Relaxed structures from a DFT study of an adatom of Al on the Se face on free-standing monolayer MoSSe (Janus 2H)

They can include metastable forms and reference structures, such as a clean host or a free molecule. Learned potentials proposed many of the starting structures, and made any amorphous part.

A slab (AlMo36S36Se36, charge +2, net moment 1 μB), relaxed in r2SCAN+rVV10:
109
Lattice="19.4219 0 0 -9.7109 16.8198 0 0 0 19" pbc="T T F"
Al -0.001 0 6.877
Se 0.001 1.92 8.844
Se -8.048 15.859 8.844
Se 8.048 15.859 8.844
Se 3.264 1.884 8.863
Se 6.487 1.87 8.889
Se 9.711 1.867 8.896
Se 12.936 1.87 8.888
Se 16.159 1.884 8.862
Se -1.627 4.692 8.884
Se 1.628 4.692 8.885
Se 4.863 4.682 8.89
Se 8.094 4.673 8.893
Se 11.327 4.673 8.892
Se 14.559 4.682 8.888
Se -3.236 7.483 8.902
Se 0.001 7.481 8.906
Se 3.238 7.483 8.904
Se 6.473 7.476 8.898
Se 9.71 7.473 8.893
Se 12.949 7.476 8.896
Se -4.849 10.275 8.902
Se -1.616 10.28 8.915
Se 1.617 10.28 8.916
Se 4.85 10.275 8.905
Se 8.087 10.267 8.891
Se 11.334 10.267 8.889
Se -6.462 13.064 8.884
Se -3.232 13.079 8.905
Se 0 13.079 8.915
Se 3.232 13.078 8.907
Se 6.462 13.063 8.887
Se 9.71 13.051 8.863
Se -4.834 15.883 8.885
Se -1.612 15.882 8.903
Se 1.612 15.881 8.903
Se 4.834 15.882 8.885
Mo 0 0 10.503
Mo 3.244 0.015 10.556
Mo 6.477 0.004 10.585
Mo 9.711 0.003 10.595
Mo 12.946 0.004 10.585
Mo 16.178 0.015 10.556
Mo 1.636 2.801 10.556
Mo 4.862 2.806 10.574
Mo 8.095 2.806 10.587
Mo 11.328 2.806 10.586
Mo 14.561 2.807 10.572
Mo 17.787 2.801 10.556
Mo 0 5.598 10.583
Mo 3.242 5.606 10.586
Mo 6.478 5.606 10.588
Mo 9.711 5.606 10.586
Mo 12.945 5.607 10.586
Mo 16.18 5.606 10.585
Mo -1.62 8.406 10.602
Mo 1.62 8.406 10.603
Mo 4.859 8.408 10.597
Mo 8.094 8.406 10.588
Mo 11.328 8.407 10.586
Mo 14.564 8.408 10.594
Mo -3.24 11.213 10.601
Mo 0 11.213 10.61
Mo 3.241 11.213 10.604
Mo 6.476 11.208 10.588
Mo 9.711 11.206 10.574
Mo 12.946 11.209 10.585
Mo -4.863 14.02 10.582
Mo -1.62 14.019 10.602
Mo 1.621 14.019 10.603
Mo 4.863 14.02 10.584
Mo 8.103 14.002 10.557
Mo 11.319 14.002 10.556
S 0 1.848 12.048
S -8.11 15.895 12.048
S 8.11 15.896 12.049
S 3.236 1.867 12.087
S 6.472 1.873 12.103
S 9.712 1.874 12.109
S 12.95 1.874 12.102
S 16.187 1.868 12.085
S -1.622 4.654 12.095
S 1.622 4.654 12.096
S 4.859 4.667 12.103
S 8.095 4.673 12.107
S 11.329 4.673 12.105
S 14.563 4.667 12.101
S -3.242 7.468 12.113
S 0 7.46 12.114
S 3.242 7.467 12.115
S 6.479 7.472 12.111
S 9.712 7.473 12.106
S 12.943 7.472 12.108
S -4.864 10.278 12.113
S -1.623 10.276 12.122
S 1.623 10.276 12.123
S 4.864 10.278 12.116
S 8.099 10.278 12.104
S 11.325 10.278 12.102
S -6.491 13.087 12.094
S -3.25 13.089 12.113
S 0 13.087 12.122
S 3.25 13.09 12.115
S 6.492 13.088 12.097
S 9.712 13.083 12.087
S -4.869 15.897 12.095
S -1.622 15.893 12.114
S 1.623 15.893 12.114
S 4.869 15.898 12.096

A slab (AlMo36S36Se36, charge +1), relaxed in r2SCAN+rVV10:
109
Lattice="19.4219 0 0 -9.7109 16.8198 0 0 0 19" pbc="T T F"
Al 8.095 14.016 6.913
Se 0.013 1.891 8.846
Se 16.172 1.891 8.847
Se 8.093 10.242 8.825
Se 4.843 10.257 8.848
Se 11.343 10.257 8.849
Se -6.448 13.081 8.848
Se 3.211 13.082 8.848
Se 6.422 13.051 8.803
Se 9.763 13.051 8.805
Se -8.061 15.903 8.824
Se 4.824 15.904 8.826
Se 8.092 15.945 8.803
Se 3.25 1.881 8.858
Se 6.479 1.871 8.868
Se 9.707 1.871 8.869
Se 12.935 1.881 8.858
Se -1.619 4.679 8.866
Se 1.621 4.68 8.866
Se 4.857 4.671 8.868
Se 8.093 4.667 8.869
Se 11.328 4.671 8.869
Se 14.564 4.68 8.867
Se -3.235 7.476 8.874
Se -0.001 7.477 8.873
Se 3.232 7.47 8.866
Se 6.47 7.459 8.858
Se 9.716 7.458 8.859
Se 12.953 7.469 8.867
Se -4.85 10.275 8.867
Se -1.618 10.277 8.874
Se 1.613 10.276 8.866
Se -3.229 13.08 8.867
Se -0.008 13.08 8.867
Se -4.838 15.89 8.858
Se -1.618 15.887 8.868
Se 1.602 15.89 8.858
Mo 0.019 0 10.516
Mo 3.245 0.004 10.539
Mo 12.94 0.005 10.54
Mo 16.165 0 10.517
Mo 1.624 2.805 10.549
Mo 17.803 2.796 10.542
Mo 4.857 8.404 10.55
Mo 8.093 8.401 10.54
Mo 3.244 11.217 10.543
Mo 6.485 11.196 10.518
Mo 9.701 11.196 10.518
Mo 12.942 11.217 10.544
Mo -8.083 14.034 10.518
Mo -4.851 14.02 10.55
Mo 1.614 14.021 10.55
Mo 4.846 14.034 10.518
Mo 8.092 14.017 10.458
Mo 6.477 0.003 10.559
Mo 9.708 0.003 10.559
Mo 4.86 2.804 10.559
Mo 8.093 2.803 10.563
Mo 11.326 2.804 10.56
Mo 14.561 2.805 10.55
Mo 0.002 5.605 10.561
Mo 3.239 5.605 10.561
Mo 6.475 5.602 10.559
Mo 9.71 5.602 10.56
Mo 12.946 5.605 10.562
Mo 16.184 5.605 10.561
Mo -1.618 8.41 10.566
Mo 1.621 8.41 10.561
Mo 11.328 8.404 10.551
Mo 14.564 8.409 10.562
Mo -3.238 11.215 10.561
Mo 0.001 11.215 10.561
Mo -1.618 14.019 10.561
S 6.492 13.093 12.007
S 9.692 13.093 12.007
S 8.093 15.865 12.007
S 0.003 1.852 12.059
S 3.238 1.865 12.074
S 6.474 1.869 12.086
S 9.711 1.869 12.086
S 12.947 1.865 12.075
S 16.182 1.852 12.06
S -1.618 4.659 12.077
S 1.62 4.667 12.082
S 4.857 4.671 12.085
S 8.092 4.671 12.086
S 11.328 4.671 12.086
S 14.565 4.667 12.083
S -3.239 7.474 12.087
S 0.003 7.474 12.087
S 3.242 7.476 12.082
S 6.478 7.476 12.075
S 9.707 7.476 12.076
S 12.943 7.476 12.083
S -4.866 10.285 12.078
S -1.618 10.282 12.087
S 1.63 10.285 12.078
S 4.872 10.284 12.061
S 8.092 10.28 12.053
S 11.314 10.284 12.061
S -6.486 13.093 12.06
S -3.24 13.086 12.083
S 0.004 13.086 12.083
S 3.25 13.093 12.061
S -8.094 15.885 12.051
S -4.858 15.888 12.074
S -1.618 15.887 12.085
S 1.621 15.888 12.075
S 4.857 15.884 12.052

A slab (AlMo36S36Se36, charge +1), relaxed in r2SCAN+rVV10:
109
Lattice="19.4219 0 0 -9.7109 16.8198 0 0 0 19" pbc="T T F"
Al 17.799 0.935 6.847
Se 0.025 1.882 8.897
Se 3.261 1.876 8.918
Se 6.483 1.87 8.932
Se 9.705 1.87 8.933
Se 12.926 1.876 8.918
Se 16.163 1.883 8.897
Se -1.618 4.694 8.905
Se 1.637 4.689 8.918
Se 4.866 4.678 8.931
Se 8.093 4.674 8.936
Se 11.321 4.678 8.931
Se 14.55 4.69 8.918
Se -3.24 7.483 8.928
Se 0.004 7.483 8.929
Se 3.242 7.481 8.933
Se 6.476 7.474 8.936
Se 9.709 7.474 8.936
Se 12.944 7.482 8.932
Se -4.854 10.279 8.934
Se -1.617 10.281 8.936
Se 1.619 10.279 8.936
Se 4.853 10.272 8.933
Se 8.093 10.267 8.93
Se 11.332 10.272 8.931
Se -6.468 13.075 8.927
Se -3.234 13.081 8.935
Se 0 13.081 8.936
Se 3.233 13.076 8.929
Se 6.469 13.058 8.918
Se 9.718 13.058 8.917
Se -8.072 15.875 8.904
Se -4.846 15.885 8.928
Se -1.617 15.885 8.935
Se 1.611 15.885 8.928
Se 4.838 15.875 8.904
Se 8.094 15.858 8.896
Mo 3.237 0.006 10.607
Mo 6.475 0.003 10.624
Mo 9.712 0.002 10.625
Mo 12.951 0.006 10.608
Mo -1.617 2.81 10.578
Mo 1.636 2.813 10.604
Mo 4.862 2.806 10.62
Mo 8.093 2.805 10.628
Mo 11.325 2.807 10.62
Mo 14.55 2.813 10.604
Mo 0.005 5.603 10.609
Mo 3.243 5.61 10.62
Mo 6.477 5.608 10.629
Mo 9.71 5.608 10.628
Mo 12.943 5.611 10.62
Mo 16.181 5.603 10.608
Mo -1.618 8.407 10.622
Mo 1.621 8.409 10.625
Mo 4.858 8.409 10.628
Mo 8.093 8.407 10.628
Mo 11.328 8.409 10.627
Mo 14.565 8.409 10.624
Mo -3.237 11.213 10.627
Mo 0.002 11.213 10.628
Mo 3.24 11.212 10.625
Mo 6.475 11.207 10.62
Mo 9.712 11.206 10.619
Mo 12.946 11.212 10.623
Mo -4.857 14.018 10.621
Mo -1.617 14.018 10.628
Mo 1.623 14.019 10.623
Mo 4.862 14.015 10.608
Mo 8.094 13.997 10.603
Mo 11.326 14.014 10.607
Mo -9.704 16.817 10.578
Mo 6.47 16.817 10.578
S 0 1.868 12.101
S 3.236 1.873 12.136
S 6.474 1.87 12.149
S 9.713 1.87 12.149
S 12.951 1.874 12.136
S 16.188 1.868 12.101
S -1.617 4.658 12.121
S 1.623 4.668 12.136
S 4.857 4.673 12.148
S 11.33 4.673 12.147
S 14.563 4.669 12.136
S -3.237 7.466 12.141
S 0.001 7.466 12.142
S 3.238 7.474 12.15
S 12.947 7.475 12.149
S -4.857 10.278 12.149
S -1.618 10.275 12.149
S 4.858 10.279 12.15
S 8.093 10.278 12.147
S 11.328 10.279 12.148
S -6.481 13.086 12.14
S -3.24 13.084 12.149
S 0.005 13.085 12.15
S 3.247 13.087 12.142
S 6.48 13.081 12.136
S 9.707 13.081 12.135
S -8.104 15.892 12.12
S -4.863 15.89 12.141
S -1.618 15.888 12.15
S 1.628 15.891 12.142
S 4.87 15.893 12.12
S 8.094 15.887 12.101
S 8.094 4.673 12.153
S 6.475 7.475 12.153
S 9.711 7.475 12.153
S 1.621 10.278 12.15

A slab (AlMo36S36Se36, net moment 1 μB), relaxed in r2SCAN+rVV10:
109
Lattice="19.4219 0 0 -9.7109 16.8198 0 0 0 19" pbc="T T F"
Al 16.37 0.119 6.918
Se 0.019 1.879 8.802
Se 12.933 1.883 8.837
Se 16.184 1.923 8.794
Se 14.552 4.694 8.849
Se 3.228 13.067 8.837
Se 6.479 13.06 8.837
Se 9.723 13.059 8.848
Se 1.601 15.884 8.836
Se 4.824 15.867 8.789
Se 8.139 15.857 8.796
Se 3.248 1.871 8.852
Se 6.476 1.871 8.862
Se 9.705 1.874 8.856
Se -1.607 4.681 8.852
Se 1.626 4.68 8.852
Se 4.859 4.674 8.862
Se 8.091 4.675 8.864
Se 11.322 4.683 8.86
Se -3.236 7.478 8.863
Se 0.003 7.479 8.859
Se 3.24 7.475 8.862
Se 6.476 7.472 8.864
Se 9.711 7.475 8.867
Se 12.945 7.482 8.864
Se -4.854 10.279 8.864
Se -1.619 10.28 8.861
Se 1.618 10.276 8.858
Se 4.857 10.27 8.856
Se 8.099 10.266 8.86
Se 11.334 10.273 8.864
Se -6.471 13.081 8.862
Se -3.236 13.08 8.86
Se -0.002 13.08 8.853
Se -8.078 15.89 8.85
Se -4.85 15.885 8.858
Se -1.621 15.885 8.858
Mo 0.004 0.04 10.523
Mo 3.242 0.003 10.545
Mo 9.712 0.003 10.543
Mo 12.947 0.003 10.519
Mo -1.577 2.784 10.525
Mo 1.618 2.803 10.535
Mo 11.326 2.806 10.544
Mo 14.55 2.82 10.537
Mo 0.006 5.608 10.546
Mo 16.177 5.6 10.545
Mo 0.002 11.216 10.549
Mo 3.241 11.211 10.543
Mo 6.474 11.207 10.544
Mo -1.615 14.017 10.549
Mo 1.624 14.02 10.535
Mo 4.86 14.014 10.519
Mo 8.098 13.996 10.535
Mo 11.321 14.014 10.544
Mo 6.469 16.816 10.465
Mo 6.475 0.001 10.552
Mo 4.858 2.805 10.552
Mo 8.093 2.805 10.553
Mo 3.24 5.606 10.552
Mo 6.474 5.606 10.556
Mo 9.708 5.608 10.557
Mo 12.944 5.611 10.553
Mo -4.854 8.411 10.555
Mo -1.615 8.412 10.552
Mo 1.62 8.41 10.552
Mo 4.857 8.409 10.554
Mo 8.093 8.406 10.557
Mo 11.329 8.41 10.559
Mo -6.473 11.213 10.555
Mo -3.235 11.214 10.554
Mo 9.713 11.207 10.552
Mo -4.852 14.019 10.552
S 16.191 1.852 12.013
S 4.875 15.897 12.021
S 8.081 15.899 12.014
S 0.007 1.87 12.072
S 3.234 1.87 12.067
S 6.475 1.869 12.076
S 9.714 1.867 12.071
S 12.954 1.862 12.056
S -1.614 4.655 12.056
S 1.619 4.667 12.067
S 4.855 4.671 12.077
S 8.092 4.671 12.08
S 11.329 4.669 12.076
S 14.563 4.668 12.07
S -3.234 7.468 12.072
S 0.001 7.472 12.074
S 3.238 7.475 12.076
S 6.473 7.475 12.08
S 9.711 7.475 12.082
S 12.95 7.476 12.08
S -4.853 10.28 12.078
S -1.614 10.281 12.075
S 1.622 10.282 12.071
S 4.856 10.281 12.071
S 8.091 10.279 12.076
S 11.331 10.28 12.08
S -6.478 13.088 12.071
S -3.233 13.085 12.075
S 0.011 13.088 12.067
S 3.249 13.089 12.055
S 6.472 13.09 12.055
S 9.704 13.081 12.069
S -8.104 15.897 12.055
S -4.857 15.887 12.074
S -1.613 15.886 12.071
S 1.631 15.891 12.056

A slab (AlMo36S36Se36, net moment 1 μB), relaxed in r2SCAN+rVV10:
109
Lattice="19.4219 0 0 -9.7109 16.8198 0 0 0 19" pbc="T T F"
Al 6.476 16.817 6.938
Se 0.032 1.886 8.813
Se 3.253 1.871 8.842
Se 6.475 1.869 8.848
Se 9.697 1.871 8.842
Se 12.918 1.886 8.813
Se 16.186 1.921 8.806
Se -1.606 4.69 8.836
Se 1.63 4.683 8.842
Se 4.86 4.673 8.848
Se 8.09 4.673 8.848
Se 11.32 4.683 8.842
Se 14.556 4.69 8.836
Se -3.236 7.48 8.846
Se 0.003 7.482 8.846
Se 3.239 7.474 8.848
Se 6.475 7.47 8.848
Se 9.711 7.474 8.848
Se 12.947 7.482 8.846
Se -4.853 10.278 8.849
Se -1.619 10.278 8.849
Se 1.614 10.272 8.846
Se 4.852 10.263 8.842
Se 8.099 10.263 8.842
Se 11.336 10.272 8.846
Se 6.475 13.044 8.813
Se -6.468 13.078 8.846
Se -3.236 13.079 8.849
Se -0.004 13.078 8.846
Se 3.227 13.061 8.836
Se 9.723 13.061 8.835
Se -8.069 15.884 8.835
Se -4.847 15.882 8.846
Se -1.625 15.882 8.846
Se 1.597 15.884 8.836
Se 4.81 15.858 8.806
Se 8.14 15.857 8.806
Mo 0.019 0.024 10.509
Mo 3.246 0 10.531
Mo 6.475 0.001 10.539
Mo 9.704 0 10.531
Mo 12.931 0.024 10.509
Mo 16.186 0 10.476
Mo -1.587 2.805 10.509
Mo 1.628 2.807 10.525
Mo 4.86 2.805 10.538
Mo 8.09 2.805 10.538
Mo 11.323 2.807 10.525
Mo 14.538 2.805 10.509
Mo -3.236 5.604 10.528
Mo 0.006 5.611 10.531
Mo 3.243 5.607 10.538
Mo 6.475 5.605 10.541
Mo 9.708 5.607 10.538
Mo 12.944 5.611 10.531
Mo -4.855 8.409 10.537
Mo -1.617 8.409 10.537
Mo 1.621 8.408 10.539
Mo 4.857 8.404 10.538
Mo 8.093 8.404 10.538
Mo 11.329 8.408 10.539
Mo -6.473 11.211 10.537
Mo -3.236 11.212 10.541
Mo 0.001 11.211 10.537
Mo 3.235 11.205 10.531
Mo 6.475 11.203 10.525
Mo 9.715 11.205 10.531
Mo -8.093 14.016 10.527
Mo -4.854 14.016 10.537
Mo -1.618 14.016 10.537
Mo 1.621 14.016 10.528
Mo 4.87 13.987 10.509
Mo 8.081 13.987 10.509
S 0.005 1.87 12.041
S 12.945 1.87 12.041
S 16.186 1.86 12.001
S -1.612 4.662 12.044
S 14.563 4.662 12.044
S 3.249 13.081 12.043
S 6.475 13.076 12.041
S 9.702 13.081 12.043
S -8.097 15.893 12.043
S 1.625 15.893 12.043
S 4.863 15.888 12
S 8.087 15.888 12.001
S 3.239 1.869 12.053
S 6.475 1.87 12.061
S 9.711 1.869 12.053
S 1.621 4.671 12.053
S 4.857 4.671 12.062
S 8.093 4.671 12.062
S 11.329 4.671 12.053
S -3.236 7.469 12.055
S 0.001 7.473 12.059
S 3.24 7.473 12.061
S 6.475 7.474 12.062
S 9.71 7.473 12.061
S 12.949 7.473 12.059
S -4.856 10.277 12.061
S -1.616 10.277 12.061
S 1.62 10.278 12.059
S 4.857 10.276 12.053
S 8.093 10.276 12.053
S 11.33 10.278 12.059
S -6.478 13.084 12.054
S -3.236 13.083 12.061
S 0.006 13.084 12.055
S -4.855 15.885 12.059
S -1.617 15.885 12.059

A slab (AlMo36S36Se36, net moment 1 μB), relaxed in r2SCAN+rVV10:
109
Lattice="19.4219 0 0 -9.7109 16.8198 0 0 0 19" pbc="T T F"
Al 19.211 0.121 6.916
Se -0.009 1.929 8.797
Se 3.243 1.89 8.838
Se 16.156 1.886 8.804
Se -6.475 13.073 8.838
Se 9.695 13.067 8.838
Se -8.072 15.873 8.79
Se -4.848 15.891 8.838
Se 8.036 15.863 8.797
Se 6.47 1.88 8.857
Se 9.699 1.877 8.864
Se 12.927 1.877 8.854
Se -1.64 4.688 8.853
Se 1.622 4.7 8.85
Se 4.852 4.689 8.862
Se 8.084 4.681 8.866
Se 11.315 4.68 8.864
Se 14.549 4.687 8.854
Se -3.25 7.486 8.861
Se -0.011 7.484 8.864
Se 3.229 7.488 8.866
Se 6.464 7.481 8.868
Se 9.699 7.478 8.866
Se 12.935 7.482 8.864
Se -4.865 10.282 8.86
Se -1.628 10.286 8.862
Se 1.607 10.285 8.866
Se 4.841 10.279 8.866
Se 8.076 10.273 8.862
Se 11.318 10.276 8.857
Se -3.245 13.087 8.855
Se -0.011 13.086 8.862
Se 3.224 13.087 8.864
Se 6.452 13.065 8.85
Se -1.626 15.892 8.86
Se 1.603 15.891 8.861
Se 4.831 15.896 8.853
Mo 3.227 0.01 10.52
Mo 6.463 0.01 10.545
Mo 12.933 0.01 10.547
Mo 16.17 0.049 10.525
Mo 19.417 0.003 10.466
Mo 1.624 2.825 10.537
Mo 4.85 2.812 10.546
Mo 14.556 2.809 10.537
Mo 17.753 2.791 10.525
Mo -0.003 5.606 10.546
Mo 16.169 5.615 10.547
Mo 9.7 11.214 10.546
Mo 12.934 11.217 10.545
Mo -4.872 14.026 10.536
Mo 4.854 14.019 10.546
Mo 8.076 14.001 10.537
Mo 11.316 14.02 10.52
Mo 9.7 0.007 10.554
Mo 8.082 2.811 10.555
Mo 11.317 2.811 10.553
Mo 3.231 5.617 10.554
Mo 6.466 5.614 10.559
Mo 9.7 5.613 10.558
Mo 12.935 5.613 10.553
Mo -1.633 8.418 10.554
Mo 1.607 8.417 10.557
Mo 4.845 8.416 10.56
Mo 8.082 8.413 10.559
Mo 11.317 8.415 10.555
Mo 14.555 8.416 10.554
Mo -3.249 11.222 10.551
Mo -0.012 11.22 10.556
Mo 3.225 11.22 10.557
Mo 6.462 11.213 10.554
Mo -1.632 14.023 10.551
Mo 1.605 14.025 10.554
S -0.016 1.858 12.015
S -8.122 15.903 12.022
S 8.094 15.905 12.015
S 3.221 1.868 12.057
S 6.461 1.873 12.073
S 9.7 1.875 12.078
S 12.941 1.877 12.069
S 16.169 1.878 12.073
S -1.633 4.661 12.057
S 1.612 4.673 12.071
S 4.846 4.676 12.077
S 8.083 4.677 12.082
S 11.32 4.678 12.079
S 14.556 4.674 12.069
S -3.248 7.479 12.076
S -0.014 7.474 12.073
S 3.225 7.482 12.082
S 6.464 7.481 12.084
S 9.702 7.481 12.082
S 12.937 7.481 12.078
S -4.87 10.289 12.073
S -1.633 10.287 12.077
S 1.606 10.286 12.08
S 4.844 10.286 12.082
S 8.085 10.285 12.077
S 11.319 10.288 12.073
S -6.496 13.096 12.057
S -3.258 13.094 12.069
S -0.014 13.091 12.077
S 3.231 13.094 12.073
S 6.47 13.087 12.071
S 9.703 13.097 12.057
S -4.878 15.898 12.057
S -1.634 15.892 12.073
S 1.61 15.893 12.076
S 4.857 15.904 12.057

A slab (AlMo36S36Se36, charge +1), relaxed in HSE06:
109
Lattice="19.289 0 0 -9.6445 16.7047 0 0 0 19" pbc="T T F"
Al 8.039 13.919 6.889
Se 0.012 1.876 8.891
Se 3.227 1.867 8.9
Se 6.434 1.858 8.908
Se 9.641 1.858 8.909
Se 12.849 1.867 8.9
Se 16.063 1.876 8.891
Se -1.607 4.645 8.905
Se 1.611 4.647 8.906
Se 4.824 4.639 8.908
Se 8.038 4.635 8.909
Se 11.251 4.64 8.908
Se 14.464 4.647 8.906
Se -3.213 7.425 8.91
Se -0.001 7.425 8.91
Se 3.211 7.419 8.906
Se 6.426 7.409 8.9
Se 9.649 7.409 8.9
Se 12.864 7.419 8.906
Se -4.817 10.206 8.905
Se -1.607 10.207 8.91
Se 1.603 10.206 8.905
Se 4.81 10.188 8.891
Se 8.037 10.174 8.872
Se 11.264 10.188 8.891
Se -6.405 12.992 8.891
Se -3.207 12.992 8.906
Se -0.007 12.991 8.906
Se 3.192 12.992 8.891
Se 6.383 12.964 8.856
Se 9.693 12.964 8.855
Se -8.007 15.794 8.871
Se -4.806 15.781 8.9
Se -1.607 15.778 8.908
Se 1.592 15.78 8.9
Se 4.793 15.792 8.872
Se 8.037 15.831 8.855
Mo 8.038 13.92 10.503
Mo 0.019 -0.001 10.555
Mo 3.222 0.004 10.575
Mo 6.433 0.003 10.591
Mo 9.643 0.002 10.591
Mo 12.853 0.003 10.575
Mo 16.056 -0.001 10.555
Mo 1.613 2.786 10.583
Mo 4.826 2.785 10.591
Mo 8.038 2.784 10.594
Mo 11.249 2.785 10.591
Mo 14.462 2.786 10.583
Mo 17.682 2.777 10.577
Mo -3.215 5.566 10.591
Mo 0.002 5.566 10.591
Mo 3.217 5.567 10.592
Mo 6.431 5.565 10.591
Mo 9.644 5.565 10.591
Mo 12.858 5.567 10.592
Mo 4.824 8.347 10.583
Mo 8.037 8.344 10.575
Mo 11.251 8.347 10.583
Mo -4.824 8.352 10.591
Mo -1.607 8.352 10.594
Mo 1.61 8.352 10.591
Mo -3.215 11.138 10.591
Mo 0.001 11.138 10.591
Mo 3.221 11.14 10.577
Mo 6.439 11.12 10.556
Mo 9.635 11.12 10.556
Mo 12.854 11.14 10.577
Mo -8.027 13.936 10.555
Mo -4.817 13.924 10.583
Mo -1.607 13.922 10.592
Mo 1.604 13.924 10.583
Mo 4.814 13.936 10.556
S 6.447 13.002 12.042
S 9.628 13.002 12.042
S 8.038 15.756 12.041
S 0.004 1.841 12.088
S 16.072 1.841 12.088
S 3.217 1.853 12.101
S 6.431 1.856 12.11
S 9.645 1.856 12.11
S 12.859 1.853 12.101
S -1.607 4.629 12.101
S 1.609 4.637 12.106
S 4.824 4.639 12.109
S 8.038 4.639 12.111
S 11.251 4.639 12.109
S 14.466 4.637 12.106
S -3.216 7.423 12.108
S 0.002 7.423 12.108
S 3.219 7.425 12.107
S 6.433 7.424 12.102
S 9.642 7.424 12.101
S 12.856 7.425 12.106
S -4.831 10.214 12.101
S -1.607 10.21 12.108
S 1.617 10.214 12.102
S 4.836 10.212 12.089
S 8.037 10.209 12.082
S 11.238 10.213 12.088
S -6.439 13.002 12.088
S -3.217 12.995 12.106
S 0.003 12.995 12.106
S 3.226 13.002 12.089
S -8.037 15.776 12.082
S -4.823 15.779 12.101
S -1.607 15.778 12.109
S 1.61 15.779 12.101
S 4.824 15.776 12.082

A slab (AlMo36S36Se36, net moment 1 μB), relaxed in HSE06:
109
Lattice="19.289 0 0 -9.6445 16.7047 0 0 0 19" pbc="T T F"
Al 16.066 0.001 6.881
Se 0.027 1.87 8.898
Se 3.227 1.857 8.916
Se 6.43 1.856 8.919
Se 9.633 1.858 8.916
Se 12.832 1.872 8.898
Se 16.074 1.874 8.903
Se 1.615 4.649 8.916
Se 4.825 4.641 8.92
Se 8.035 4.641 8.92
Se 11.244 4.65 8.916
Se -1.6 4.65 8.914
Se 14.46 4.651 8.913
Se -3.214 7.428 8.917
Se 0.001 7.429 8.917
Se 3.216 7.423 8.919
Se 6.43 7.421 8.92
Se 9.644 7.424 8.919
Se 12.859 7.43 8.916
Se -4.82 10.209 8.918
Se -1.608 10.209 8.918
Se 1.604 10.205 8.917
Se 4.818 10.197 8.916
Se 8.042 10.197 8.916
Se 11.257 10.204 8.916
Se -6.426 12.99 8.917
Se -3.214 12.991 8.918
Se -0.003 12.99 8.917
Se 3.21 12.981 8.914
Se 6.431 12.961 8.898
Se 9.651 12.98 8.913
Se -8.023 15.777 8.913
Se -4.816 15.774 8.917
Se -1.612 15.774 8.917
Se 1.595 15.777 8.913
Se 4.807 15.767 8.903
Se 8.054 15.766 8.902
Mo 0.024 0.023 10.589
Mo 6.43 -0.001 10.601
Mo 12.834 0.026 10.589
Mo 16.079 -0.001 10.603
Mo -1.574 2.791 10.589
Mo 1.616 2.788 10.594
Mo 4.826 2.785 10.602
Mo 8.034 2.785 10.602
Mo 11.243 2.789 10.594
Mo 14.431 2.793 10.589
Mo -3.214 5.568 10.595
Mo 0.003 5.575 10.598
Mo 3.218 5.57 10.602
Mo 6.43 5.568 10.604
Mo 9.641 5.57 10.602
Mo 12.857 5.575 10.597
Mo 4.822 8.348 10.602
Mo 8.038 8.348 10.602
Mo -4.822 8.353 10.6
Mo -1.607 8.353 10.6
Mo 1.608 8.352 10.602
Mo 11.253 8.352 10.601
Mo -6.428 11.135 10.6
Mo -3.214 11.136 10.602
Mo -0.001 11.135 10.6
Mo 3.211 11.131 10.598
Mo 6.43 11.126 10.594
Mo 9.65 11.13 10.597
Mo -8.036 13.92 10.595
Mo -4.82 13.919 10.6
Mo -1.608 13.92 10.6
Mo 1.608 13.92 10.595
Mo 4.833 13.887 10.589
Mo 8.029 13.886 10.589
Mo -6.422 16.703 10.597
Mo -0.007 16.703 10.597
S 0.01 1.86 12.108
S 3.218 1.856 12.113
S 6.43 1.855 12.118
S 9.641 1.856 12.113
S 12.849 1.862 12.109
S 16.073 1.868 12.09
S -1.602 4.639 12.11
S 1.609 4.642 12.113
S 4.823 4.64 12.119
S 8.037 4.64 12.119
S 11.251 4.643 12.113
S 14.462 4.64 12.11
S -3.214 7.422 12.114
S 0 7.426 12.117
S 3.215 7.424 12.119
S 6.43 7.423 12.119
S 9.645 7.424 12.118
S 12.86 7.426 12.117
S -4.821 10.208 12.117
S -1.607 10.208 12.117
S 1.606 10.208 12.117
S 4.821 10.205 12.113
S 8.039 10.205 12.113
S 11.255 10.207 12.117
S -6.431 12.993 12.114
S -3.214 12.992 12.117
S 0.002 12.993 12.114
S 3.219 12.988 12.11
S 6.431 12.981 12.108
S 9.643 12.987 12.11
S -8.034 15.781 12.109
S -4.82 15.775 12.117
S -1.608 15.775 12.117
S 1.606 15.781 12.11
S 4.812 15.771 12.09
S 8.05 15.768 12.092
